amorphous-phase InGaZnO4, O atom (neighbours Ga at 1.95 Å (which has 5 O), Zn at 2.01 Å (5 O), Zn at 2.06 Å (3 O), Zn at 2.07 Å (4 O), In at 2.42 Å (6 O); 2.46 Å from the defect) at an O vacancy holding two H (charge +1; as two H on metals; the missing O was bonded to 1 Ga and 3 Zn; nearest metals Zn at 1.8 Å, Zn at 1.9 Å, Zn at 2.6 Å, Ga at 3.1 Å and In at 3.4 Å) by HSE06 on r2SCAN geometries (remark: a learned potential made the glass; the structure isn't a minimum in HSE06; this form is never the stable one in HSE06) => s-orbital spin population in the atom's PAW sphere 0.005 electrons, p-orbital spin population in the atom's PAW sphere 0.113 electrons
amorphous ternary oxide containing gallium and zinc in a mole ratio of 5 to 1, O atom (neighbours Ga at 1.77 Å (which has 3 O), Ga at 1.89 Å (5 O); 2.58 Å from the defect) at an O vacancy holding one H (charge 0; as H on metal; the missing O was bonded to 3 Ga; nearest metals Ga at 1.7 Å, Ga at 1.8 Å, Ga at 2.4 Å, Ga at 3.4 Å and Ga at 3.7 Å) by LAK on r2SCAN geometries (remark: a learned potential made the glass; this form is never the stable one in HSE06) => s-orbital spin population in the atom's PAW sphere 0.004 electrons, p-orbital spin population in the atom's PAW sphere 0.118 electrons
amorphous In-Ga-Zn-O (In:Ga:Zn = 1:3:2), Ga atom (neighbours O at 1.87, 1.88 and 1.89 Å; nearest metal Zn at 2.90 Å; 1.75 Å from the defect) with the most spin in its sphere at an O vacancy (charge +1; the missing O was bonded to 2 Ga and 2 Zn; nearest metals Zn at 1.6 Å, Ga at 1.8 Å, Ga at 2.3 Å, Zn at 2.4 Å and Ga at 3.4 Å) by HSE06 on r2SCAN geometries (remark: a learned potential made the glass; this form is never the stable one in HSE06) => s-orbital spin population in the atom's PAW sphere 0.118 electrons, p-orbital spin population in the atom's PAW sphere 0.104 electrons, local d spin magnetization in the PAW sphere 0.008 electrons
amorphous-phase Ga2O3, Ga atom (neighbours O at 1.87, 1.90, 1.91 and 1.94 Å; nearest metal Ga at 2.69 Å; 1.67 Å from the defect) at an O vacancy (charge +1; the missing O was bonded to 2 Ga; nearest metals Ga at 1.7 Å, Ga at 1.9 Å, Ga at 3.0 Å, Ga at 3.5 Å and Ga at 3.6 Å) by LAK on r2SCAN geometries (remark: a learned potential made the glass; this form is never the stable one in HSE06) => s-orbital spin population in the atom's PAW sphere 0.006 electrons, p-orbital spin population in the atom's PAW sphere 0.015 electrons, local d spin magnetization in the PAW sphere 0.010 electrons